(11-20)-oriented hexagonal LiBaBi surface (space group P6_3/mmc), 9.9 Å film | r2SCAN meta-GGA | ionization potential (IP): 3.2 eV